First-principles data

hexagonal TiBaS3 (space group P6_3/mmc), electrons as charge carriers by HSE06+SOC → (PF/τ)_max (300 K) 5.6 ×10¹⁰ W/(m K² s), (PF/τ)_max (600 K) 15 ×10¹⁰ W/(m K² s), (PF/τ)_max (900 K) 25 ×10¹⁰ W/(m K² s)